Simulation summary

Si diffusion along the Σ13 (431)[-111] symmetric tilt grain boundary in bcc Mo by PBEsol (remark: the same calculation in r2SCAN missed its lab check) => Em(Si_Mo–V_Mo) along [-111] 1.03 eV, Em(Si_Mo–V_Mo) along [2-57] 1.46 eV, activation energy for migration of the Si interstitial or interstitialcy along [-111] 0.75 eV, activation energy for migration of the Si interstitial or interstitialcy along [2-57] 2.55 eV